Calculated properties

1. orthorhombic VHf$_2$NbC$_4$ [No. 47]: rev-vdW-DF2 N(E) within ~0.2 eV of E$_F$ 0.394 states/eV per atom
2. orthorhombic Sc$_3$CuGaAl$_2$Ge$_2$ [No. 38]: DFT (PBEsol) N(E) within ~0.2 eV of E$_F$ 0.512 states/eV per atom, arithmetic mean of the Voigt and Reuss shear moduli 61.18 GPa, Hill Young's modulus E$_H$ 152.2 GPa, ν (Hill average) 0.244, longitudinal sound velocity v$_l$ (polycrystalline) 5.936 km/s, transverse elastic wave velocity in the polycrystal 3.455 km/s
3. CaLa2YRu [P4/mmm], on the lattice of SrLa2YRu: TM N(E) within ~0.2 eV of E$_F$ 1.083 states/eV per atom
4. tetragonal Mo$_2$AlRh [No. 123]: HSE06 hybrid DFT N(E) within ~0.2 eV of E$_F$ 0.492 states/eV per atom, average band velocity magnitude at E$_F$ 4.004 10⁵ m/s
5. orthorhombic GaInNAs [No. 31]: r²SCAN+rVV10 N(E) within ~0.2 eV of E$_F$ 0.015 states/eV per atom
6. TiRh4Pt [F-43m]: SCAN+rVV10 N(E) within ~0.2 eV of E$_F$ 1.405 states/eV per atom
7. trigonal IrPt$_2$Al$_2$ [No. 164], at 5 GPa: r2SCAN meta-GGA N(E) within ~0.2 eV of E$_F$ 0.223 states/eV per atom
8. tetragonal Sr$_4$PtAu [No. 123]: HSE06 hybrid DFT N(E) within ~0.2 eV of E$_F$ 0.390 states/eV per atom, arithmetic mean of the Voigt and Reuss shear moduli 9.93 GPa, Hill Young's modulus E$_H$ 26.78 GPa, C11 44.16 GPa, C12 34.60 GPa, C13 10.15 GPa
9. MnAl [Pm-3m], +1.6% biaxial strain in the (110) plane: rSCAN N(E) within ~0.2 eV of E$_F$ 0.468 states/eV per atom, average band velocity magnitude at E$_F$ 5.669 10⁵ m/s, DOS spin polarization near E$_F$ -53.19 %, largest single-site spin moment (m$_{max}$) 3.546 μB; vs observed: unstrained MnAl (τ, P4/mmm): ordered moment 1.94 μB (for Mn)
10. cubic Laves phase NbCo$_2$, +3% biaxial strain in the (001) plane, other dimensions held: DFT (PBEsol) N(E) within ~0.2 eV of E$_F$ 1.709 states/eV per atom, strain energy 37.81 meV/atom, half-trace of the in-plane stress tensor (compression negative) 15.12 GPa
11. hexagonal HfCu$_2$Al [No. 194], on the lattice of TiCu2Al: r²SCAN-L N(E) within ~0.2 eV of E$_F$ 0.286 states/eV per atom
12. orthorhombic Ca$_2$PdAu [No. 38]: rev-vdW-DF2 N(E) within ~0.2 eV of E$_F$ 0.412 states/eV per atom, average band velocity magnitude at E$_F$ 5.625 10⁵ m/s
13. C54 NbSi$_2$ [No. 70]: r2SCAN meta-GGA N(E) within ~0.2 eV of E$_F$ 0.269 states/eV per atom
14. orthorhombic GaBiS$_4$ [No. 65]: r2SCAN meta-GGA N(E) within ~0.2 eV of E$_F$ 0.595 states/eV per atom
15. TaWNb [Amm2]: SG4 N(E) within ~0.2 eV of E$_F$ 0.968 states/eV per atom
16. CrB-type YSi, -3% uniaxial strain along [010]: HSE06 hybrid DFT N(E) within ~0.2 eV of E$_F$ 0.412 states/eV per atom, average band velocity magnitude at E$_F$ 5.516 10⁵ m/s, strain energy 12.87 meV/atom, uniaxial stress (+ tensile, − compressive) -6.635 GPa
17. rhombohedral CrMo$_3$Ru$_2$ [No. 166], +2.4% biaxial strain in the (11-20) plane: TM N(E) within ~0.2 eV of E$_F$ 0.719 states/eV per atom, strain energy 23.30 meV/atom, half-trace of the in-plane stress tensor (compression negative) 10.52 GPa
18. rhombohedral NbCr$_2$C$_2$ [No. 166]: DFT-LDA N(E) within ~0.2 eV of E$_F$ 0.863 states/eV per atom
19. tetragonal CaPdAlSi$_2$ [No. 119]: r2SCAN meta-GGA N(E) within ~0.2 eV of E$_F$ 0.207 states/eV per atom
20. orthorhombic ScAuTe$_3$ [No. 36]: HSE06+D3(BJ) N(E) within ~0.2 eV of E$_F$ 0.306 states/eV per atom
21. cubic Au$_7$Zn [No. 225]: MS2 N(E) within ~0.2 eV of E$_F$ 0.310 states/eV per atom
22. trigonal LaZrNi$_2$Ge$_2$ [No. 164]: r2SCAN meta-GGA N(E) within ~0.2 eV of E$_F$ 0.516 states/eV per atom, intraband plasma frequency ω$_p$ (isotropic average) 3.456 eV, bare in-plane plasma frequency ω$_p$,ab 3.451 eV, ω$_p$ ∥ c 3.465 eV, (ρλ)_avg over directions 19.04 10⁻¹⁶ Ω m², in-plane ρ$_0$ × λ (⊥ c) 19.74 10⁻¹⁶ Ω m²
23. Ti2ZrS4Se2 [P3m1], +0.5% biaxial strain in the (0001) plane: DFT-LDA N(E) within ~0.2 eV of E$_F$ 0.256 states/eV per atom, strain energy 0.369 meV/atom, half-trace of the in-plane stress tensor (compression negative) 0.772 GPa
24. tetragonal AgPtCu [No. 129], on the lattice of CoPtCu: r²SCAN-L N(E) within ~0.2 eV of E$_F$ 0.325 states/eV per atom